First-principles data

With r2SCAN+rVV10, we obtain for ThAgSnH [P3m1, No. 156] a volume of 19.5 Å³ per atom.
Calculations on LiCrS$_{2}$ [P$\bar{3}$m1, No. 164] with r2SCAN+rVV10 yield a density of 3.30 g/cm³, an energy above competing phases of -81 meV/atom and a cohesive energy of 4.19 eV/atom. As measured, LiCrS2 (P-3m1) has a density of 3.26 g/cm³ (ordered NiAs type, X-ray density, X-ray diffraction).
Calculations on Tb$_{2}$Pd$_{2}$In [Immm, No. 71] with r2SCAN meta-GGA yield a density of 9.72 g/cm³, an energy above competing phases of 55 meV/atom and a states at Fermi level of 0.58 per eV per atom.
With r2SCAN+D4, we obtain for ZrTeCl$_{2}$ [Imm2, No. 44] a density of 4.02 g/cm³ and a states at Fermi level of 0.284 per eV per atom.
With rev-vdW-DF2, we obtain for TaS [P$\bar{6}$m2, No. 187] a formation energy of -0.79 eV per atom.
Calculations on Ge5Te3Br4 [Imm2] with optB86b-vdW yield a formation energy of -0.29 eV per atom.
With r2SCAN meta-GGA, we obtain for BaBeGeO4 [P3] a magnetic moment of 0.00 μB per atom.
With r2SCAN meta-GGA, we obtain for inverse spinel Zn2SnO4 [Imma] a density of 6.42 g/cm³, an energy above competing phases of 19 meV/atom and a cohesive energy of 4.23 eV/atom. When Zn2SnO4 (spinel, Fd-3m) is measured, the density is 6.393 g/cm³ (X-ray density).
Calculations on L12 NbRu$_{3}$ [Pm$\bar{3}$m, No. 221] with DFT (PBEsol) yield a ratio of the highest to the lowest resistivity by direction of 1.00, a phonon-limited resistivity at 300 K along the best direction of 12.22 μΩ cm and a resistivity at 300 K of a square wire 8 nm wide of 18.7 μΩ cm.
With HSE06 hybrid DFT, we obtain for AuSiP [R3m] a calculated band gap of 1.39 eV.
With DFT (PBEsol), we obtain for Th$_{3}$InC [Pm$\bar{3}$m, No. 221] (wavelength: 485, thickness: 10) a least plasma energy over polarisations of 4.32 eV, a reflectance at 485 nm of 61 %, a plasmonic quality −ε1/ε2 at 485 nm of 0.43, a lightness L* of 82, a redness a* of 2 and a yellowness b* of -1.
With HSE06 hybrid DFT, we obtain for SrBi$_{2}$O$_{6}$ [P$\bar{3}$1m, No. 162] a formation energy of -1.31 eV per atom.
Calculations on ThZr(CN$_{2}$)N$_{2}$ [P3m1, No. 156] with HSE06 hybrid DFT yield a calculated band gap of 2.97 eV.
With r2SCAN meta-GGA, we obtain for RbCu$_{3}$Te$_{3}$ [P6$_{3}$/m, No. 176] a density of 5.99 g/cm³, an energy above competing phases of 157 meV/atom, a cohesive energy of 2.98 eV/atom and a states at Fermi level of 0.75 per eV per atom.
With HSE06 hybrid DFT, we obtain for TiO2 [Fd-3m] a calculated least direct gap of 4.94 eV. Measurements on TiO2 (anatase, I41/amd) find a smallest direct gap of 3.5 eV.
Calculations on Lu3Ge2F17 [P-1] with HSE06 hybrid DFT yield a calculated least direct gap of 7.73 eV.